formula & case & theory & remark & isotropic component of the germanium-73 hyperfine tensor [MHz] & ⁷³Ge dipolar hyperfine constant T (A∥ = a$_{iso}$ + 2T) [MHz] \\
\hline
zinc-blende Si$_{0.5}$Ge$_{0.5}$ & boron-vacancy pair ($\mathrm{B_{Ge}}$–$\mathrm{v_{Si}}$), an ordered alloy, charge 0, spin 1/2, about Cs symmetry, nucleus: Ge with 4 Si at 2.40 to 2.41 Å, 3.95 Å from the atom with the most spin, mean of 2 alike & PBEsol on HSE06 geometries & the isotropic part lacks core polarization & -9.41 & -1.72 \\